First-principles data

Formula	Case	Functional	Remark	Result
InGaZnO4:Si (R3m) at a doping concentration of 4.9×10²⁰ cm⁻³ (4% of Ga replaced)	layered Ga/Zn ordering, periodically repeated neutral impurities, r2SCAN lattice of the pure host crystal, spin-orbit coupling not included	TASK on r²SCAN geometries	the same calculation in HSE06 missed its lab check	calculated change in the band gap on doping (between the host-like band edges) -0.022 eV
Ge (Fd-3m) doped with 0.781 at.% substitutional Pb (3.4×10²⁰ cm⁻³)	neutral dopants arranged periodically, fixed undoped r2SCAN cell, without spin-orbit interaction, Ec evaluated at L	r2SCAN	the same calculation in HSE06 missed its lab check; other states lie between the host-like edges; the band edge that is followed isn't the host's outermost in this method	calculated change in the band gap on doping (between the host-like band edges) -0.021 eV
InGaZnO4 (R3m) with V on 11.1% of the Ga sites (1.4×10²¹ cm⁻³)	crystal with Ga and Zn in separate layers, periodic array of neutral dopants, at the undoped r2SCAN lattice, site symmetry m, no spin-orbit coupling	HSE06 on r²SCAN geometries	not checked against measurements; another form is close in energy, and other methods may prefer it; other states lie between the host-like edges	calculated change in the band gap on doping (between the host-like band edges) 0.082 eV; calculated gap between the doped cell's filled and empty bands (at the sampled k-points) 1.539 eV
GaAs (F-43m) with Tl on 3.12% of the Ga sites (6.9×10²⁰ cm⁻³)	periodic array of neutral dopants, at the undoped r2SCAN lattice, no spin-orbit coupling	LAK on r²SCAN geometries	the same calculation in HSE06 missed its lab check	calculated change in the band gap on doping (between the host-like band edges) -0.055 eV